| crystal | space group | system | method | remark | result |
|---|---|---|---|---|---|
| HfMo3Se2Te6 | P3m1 | Bi on the Te site (site 5 of 6), 1 in 24 | r2SCAN+rVV10 | - | density of electronic states g(E) within roughly 0.4 eV on either side of the Fermi level 0.296 states/eV per atom |
| Cs2MgCl4 | I4/mmm | - | TPSS | - | calculated minimum direct band gap 5.408 eV |
| CdZn7O8 | P3m1 | neutral O vacancy (site 1 of 8), 48-atom cell, from the pure elements | PBEsol | - | formation energy 3.85 eV |
| Ba4Ru4AsP3F4 | I4mm | - | r2SCAN | - | crystal density 6.285 g/cc; average nearest-neighbor distance ⟨d_NN⟩ 2.477 Å; lattice parameter a 5.823 Å; c-axis lattice parameter 18.66 Å; mean P–neighbor distance (4 nearest neighbors) 2.330 Å; mean As–neighbor distance (4 nearest neighbors) 2.445 Å |
| Ir2Pt | I4/mmm | (100) slab, 9.6 Å film | optB88-vdW | - | density of electronic states g(E) within roughly 0.2 eV on either side of the Fermi level 1.427 states/eV per atom |
| ordered Sn0.6Ge0.4 | Cm | - | HSE06 | - | density of electronic states g(E) within roughly 0.4 eV on either side of the Fermi level 0.047 states/eV per atom |
| BiGaO3 | P21/c | - | HSE06 | - | calculated largest energy gap near the Fermi level 4.176 eV; calculated HOMO-LUMO gap 4.176 eV |
| Sr2Cu3O5 | Cmmm | (100) surface, 7.8 Å film | BLYP | - | E_vac − E_F 3.83 eV |
| Ta2RuNiSn2 | I-42d | - | PBEsol | - | hole effective mass (harmonic mean over directions) 0.547 m0 |
| RuRh4Al5 | P4/mmm | - | r2SCAN | - | volume per atom 13.2 Å3/atom |
| arsenopyrite-type RhP2 | P21/c | (100) slab, 10.6 Å film | r2SCAN | - | ionization potential 5.38 eV |
| TaRh2Ga | P4/mmm | - | PBEsol | - | elastic Debye temperature θ_D 390.8 K |
| KCl2 | C2/m | (010) slab, 8.6 Å film | HSE12 | - | electron affinity χ 3.08 eV |
| Au3Ag3In2 | P3m1 | - | HSE06 | - | calculated bandgap energy 0.00 eV |
| ordered Hf0.8Ti0.2N | I4/m | (001) slab, 6.7 Å film | HSE06 | doubtful: it includes the strain energy of another functional's geometry | γ_surf 1.49 J/m^2 |
| HfSiC2 | P-4m2 | neutral Li at an interstitial site, 32-atom cell, from the pure elements | r2SCAN | doubtful | formation energy -0.02 eV |
| Ba2CaNi3Sn3Ge6 | Fmm2 | - | BLYP | doubtful: it includes the strain energy of another functional's geometry | enthalpy of mixing ΔH_mix from the I4mm end members BaNiSnGe2 and CaNiSnGe2 6.190 meV/atom |
| AgCd2GaO4 | I-42m | (100) surface, 12.8 Å film | HSE06 | - | ionization potential 7.53 eV |
| Y2NiP | Amm2 | (010) slab, 11.6 Å film | PBEsol | - | γ_surf 1.59 J/m^2 |
| PdCuTe4 | P2/m | Se on the Te site (next to 1 Cu and 2 Pd), 1 in 32 | MACE-MPA-0 (machine-learned potential) | - | energy of substitution 0.05 eV |
| NbRuCoAg | Pmmm | - | vdW-DF-cx | doubtful: the average over energy may be far from the value at the Fermi level itself, and can even change the other way | spin polarization ratio near the Fermi energy -40.98 % |
| Au7Ag3Sn2 | P2/m | Bi on the Sn site, 1 in 4 | MACE-MPA-0 (machine-learned potential) | doubtful | energy of substitution 0.37 eV |
| IrIn2 | Fm-3m | neutral Ir antisite on the In site, 24-atom cell, Ir-rich | HSE06 | doubtful: it includes the strain energy of another functional's geometry | formation energy 1.50 eV |
| YbNiGa | Pnma | (001) slab, 7.3 Å film | HSEsol | - | calculated bandgap energy 0.00 eV |